formula; case; method; remark; result
Mo(HCl)(NH)* dissociation to Mo(NH)* + HCl* on β-Mo2N(001) (Mo/N termination); -; harmonic transition-state theory on rev-vdW-DF2; "this method missed its lab check on barriers; the program warned about an electronic state"; log10 of the site-normalized backward rate constant in s⁻¹ at unit coverages, 300 °C 9.7
formation of 2 OH* from H2O2* on Mo(110) at a precoverage of 1.7 C6H6 nm⁻²; in-plane cell area 1.75 nm²; harmonic transition-state theory on RPBE//rev-vdW-DF2; "no saddle, as the path falls straight to the products; may be too fast, as any rise to the separated fragments isn't counted; a reactant or product has no intact minimum"; log10 of the site-normalized backward rate constant in s⁻¹ at unit coverages, 300 °C -25.8
the reaction Hf(cyclo[CCHCHCHCH])(N(CH3)2)3* → Hf(N(CH3)2)3* + cyclo[CCHCHCHCH]* on Si-terminated HfSi(210) (axes b < c < a); -; harmonic transition-state theory on RPBE//rev-vdW-DF2; -; log10 of the site-normalized backward rate constant in s⁻¹ at unit coverages, 300 °C -2.6
the reaction AlCpI* → Al(Cp)* + I* on Al/Cu-terminated η2-CuAl(001) (axes b < c < a); -; harmonic transition-state theory on optB88-vdW//rev-vdW-DF2; the same calculation in rev-vdW-DF2 missed its lab check on barriers; log10 of the site-normalized backward rate constant in s⁻¹ at unit coverages, 300 °C 8.8
CH3OH* → CH3* + OH* on CH2CHCHCH2-precovered Ru(0001) (2.0 CH2CHCHCH2/nm²); in-plane cell area 1.02 nm²; harmonic transition-state theory on RPBE//rev-vdW-DF2; "a structure isn't fully relaxed; a lower path, on which other bonds change too, may exist"; "log10 of the site-normalized backward rate constant in s⁻¹ at unit coverages, 300 °C 0.9; base-10 logarithm of the reaction probability per incident gas molecule at 300 °C, if not blocked by the layer -12.7"
splitting of CCHCHCC* into CHCHC* + C2* on the mixed silicon/titanium-terminated Ti5Si3(0001) surface; -; harmonic transition-state theory on r2SCAN+rVV10//rev-vdW-DF2; "the same calculation in rev-vdW-DF2 missed its lab check on barriers; run without spin, with rev-vdW-DF2's change with spin added; the program warned about an electronic state; an adsorbed atom has sunk below the surface"; log10 of the site-normalized backward rate constant in s⁻¹ at unit coverages, 300 °C -18.1
the reaction CuCl* → Cu* + Cl* on Al-terminated θ-CuAl2(001) precovered with 5.5 Cu per nm²; 1.46 nm² cell; harmonic transition-state theory on optB88-vdW//rev-vdW-DF2; "the same calculation in rev-vdW-DF2 missed its lab check on clean surfaces' barriers; the surface itself rearranges; an adsorbed state may be short-lived; the layer has a lower arrangement that the search missed; the layer rearranges into a lower form than its reference; a lower path, on which other bonds change too, may exist"; log10 of the site-normalized backward rate constant in s⁻¹ at unit coverages, 300 °C 5.2
the reaction Si2H6* → SiH3SiH2* + H* on Co/Si-terminated CoSi(100) precovered with 3.2 Me-amd per nm²; 1.56 nm² cell, Me-amd: N,N'-dimethylacetamidinate; harmonic transition-state theory on optB88-vdW//rev-vdW-DF2; "the same calculation in rev-vdW-DF2 missed its lab check on clean surfaces' barriers; the layer rearranges into a lower form than its reference; the layer has a lower arrangement that the search missed"; log10 of the site-normalized backward rate constant in s⁻¹ at unit coverages, 300 °C 12.3
decomposition of adsorbed SiHCl3 to adsorbed SiHCl2 and adsorbed Cl on silicon-terminated tetragonal WSi2(112) with 14.5 extra silicon atoms preadsorbed per square nanometer; in-plane cell area 1.24 nm²; harmonic transition-state theory on optB88-vdW//rev-vdW-DF2; "the same calculation in rev-vdW-DF2 missed its lab check on clean surfaces' barriers; the surface itself rearranges; an adsorbed state may be short-lived; the search may have missed a lower arrangement of the layer; the saddle is mainly another motion than the bond's breaking"; log10 of the site-normalized backward rate constant in s⁻¹ at unit coverages, 300 °C -4.4
the reaction SiH2Cl2* → SiH2Cl* + Cl* on Ni/Si-terminated NiSi(111) precovered with 1.9 Me-amd per nm²; 1.54 nm² cell, Me-amd: N,N'-dimethylacetamidinate; harmonic transition-state theory on RPBE//rev-vdW-DF2; "the layer rearranges into a higher form than its reference, and a lower one may exist; the search may have missed a lower arrangement of the layer; getting through the layer probably has a higher barrier; an earlier saddle may be higher"; log10 of the site-normalized backward rate constant in s⁻¹ at unit coverages, 300 °C -8.4
reaction SiH4* + Cl* → SiH3* + HCl* on Ru/Si-terminated CsCl-type RuSi(110) precovered with 7.2 Cl per nm²; in-plane cell area 0.97 nm²; harmonic transition-state theory on rev-vdW-DF2; "this method missed its lab check on clean surfaces' barriers; an adsorbed state may be short-lived; the surface itself rearranges; the layer rearranges into a higher form than its reference, and a lower one may exist"; log10 of the site-normalized backward rate constant in s⁻¹ at unit coverages, 300 °C 7.1
reaction [CH3][N]1[SiH]2[N]([CH3])[C]12[CH3]* → [CH3][N]1[Si]2[N]([CH3])[C]12[CH3]* + H* on Ni(111); -; harmonic transition-state theory on optB88-vdW//rev-vdW-DF2; "the same calculation in rev-vdW-DF2 missed its lab check on barriers; it probably has a faster way to split"; "log10 of the site-normalized backward rate constant in s⁻¹ at unit coverages, 300 °C 10.3; log10 of the reactive sticking coefficient at 300 °C 0.0"